Simulation summary

- (001)-oriented FeCaOSe surface in Pnma, terminated by Ca over Se: DFT (r2SCAN) perpendicular relaxation of the outermost calcium atoms away from the slab's central plane -0.27 Å
- (131)-oriented NiFe<sub>2</sub> surface in Cmcm, terminated by NiFe2 over NiFe2: DFT (r2SCAN) perpendicular relaxation of the outermost nickel atoms away from the slab's central plane -0.16 Å
- (01-1)-oriented V<sub>6</sub>Fe<sub>4</sub>Mn<sub>3</sub>O<sub>24</sub> surface in P-1, terminated by O over a half layer of Mn<sub>2</sub>O<sub>2</sub> and VO<sub>2</sub>: r2SCAN+U perpendicular relaxation of the outermost oxygen atoms away from the slab's central plane -0.17 Å
- (103)-oriented Cr<sub>2</sub>Sc<sub>2</sub>Ba<sub>3</sub>As<sub>2</sub>O<sub>5</sub> surface in I4/mmm, terminated by a half layer of Ba over As: DFT (r2SCAN) perpendicular relaxation of the outermost barium atoms away from the slab's central plane -0.30 Å
- (110)-oriented AgBS<sub>2</sub> surface in I-42d, terminated by S over AgB: DFT (r2SCAN) perpendicular relaxation of the outermost sulfur atoms away from the slab's central plane 0.28 Å
- (100)-oriented CoWP surface in Pnma, terminated by W over Co: DFT (r2SCAN) perpendicular relaxation of the outermost tungsten atoms away from the slab's central plane -0.43 Å
- (101)-oriented Cr<sub>2</sub>B surface in I4/mcm, terminated by Cr over B: DFT (r2SCAN) perpendicular relaxation of the outermost chromium atoms away from the slab's central plane -0.17 Å
- (01-12)-oriented V<sub>2</sub>Ni<sub>2</sub>BaO<sub>8</sub> surface in R-3, terminated by O over Ni: r2SCAN+U perpendicular relaxation of the outermost oxygen atoms away from the slab's central plane -0.02 Å
- (101)-oriented SrO<sub>2</sub>H<sub>2</sub> surface in Pnma, terminated by a half layer of O over 2 H: DFT (r2SCAN) perpendicular relaxation of the outermost oxygen atoms away from the slab's central plane 0.04 Å
- (110)-oriented Al<sub>2</sub>FeMn surface in Pmmm, terminated by Al2FeMn over Al2FeMn: DFT (r2SCAN) perpendicular relaxation of the outermost manganese atoms away from the slab's central plane 0.05 Å, perpendicular relaxation of the outermost iron atoms away from the slab's central plane -0.10 Å, perpendicular relaxation of the outermost aluminum atoms away from the slab's central plane 0.11 Å
- (001)-oriented PdHoAs surface in Pnma, terminated by Pd over As: DFT (r2SCAN) perpendicular relaxation of the outermost palladium atoms away from the slab's central plane -0.27 Å
- (101)-oriented Zn<sub>2</sub>K<sub>3</sub>F<sub>7</sub> surface in I4/mmm, terminated by a half layer of K over F, K and F: DFT (r2SCAN) perpendicular relaxation of the outermost potassium atoms away from the slab's central plane -0.16 Å